| Formula | Space group | Case | Method | Remark | Result |
|---|---|---|---|---|---|
| NbTiN | P31m | - | optB88-vdW | - | formation energy -1.27 eV per atom |
| antiperovskite Co3MgC | - | - | DFT (PBEsol) | - | density of states within about 0.2 eV of the Fermi level 0.707 states/eV per atom; spin polarisation near the Fermi level -49.66 %; largest spin moment on one atom 0.379 μB |
| TaNiGe | P-6m2 | - | MACE-MPA-0 (machine-learned potential) | - | shear modulus (Hill average) 79.19 GPa; Young's modulus (Hill average) 213.3 GPa; elastic constant C11 336.4 GPa; elastic constant C12 172.7 GPa; elastic constant C13 203.1 GPa; elastic constant C33 264.8 GPa |
| Pb5C2Ge3 | Cm | - | DFT (r2SCAN) | - | mean distance from the Pb site to its first shell of neighbours 2.369 Å |
| PdAuSn | I4mm | - | hybrid DFT (HSE06) | - | calculated band gap 0.00 eV |
| VPt | P4/mmm | +1.5% (100) biaxial strain | hybrid DFT (HSE06) | - | density of states within about 0.2 eV of the Fermi level 0.434 states/eV per atom; mean Fermi velocity 6.896 10⁵ m/s; energy relative to the unstrained cell 12.39 meV/atom; mean in-plane stress, positive in tension 9.344 GPa |
| ordered Rh3As1.5P0.5 | Fmm2 | - | DFT (r2SCAN) | - | density of states within about 0.4 eV of the Fermi level 0.530 states/eV per atom; highest zone-centre vibration of the computed cell 419.2 cm⁻¹ |
| ordered In0.6Ga0.4As | R3m | ε_biax = +3% in the (0001) plane, all other strains zero | AM05 | doubtful: the gap is so narrow that the bands may be crossed or inverted | calculated smallest direct gap 0.047 eV |
| LiAuH2 | R-3m | ε_[11-20] = -2%, uniaxial | DFT (PBEsol) | - | lowest optical phonon at the zone centre (negative if imaginary) 237.1 cm⁻¹ |
| LaRhAu2 | I4/mmm | - | hybrid DFT (HSE06) | - | lowest optical phonon at the zone centre (negative if imaginary) 67.20 cm⁻¹ |
| Ti2CN4 | P-3m1 | with the lattice vectors of Hf2CN4 | hybrid DFT (HSE06) | - | calculated smallest direct gap 2.480 eV |
| MgZn4S4Se | R3m | - | DD-RSH-CAM | - | calculated band gap 3.47 eV |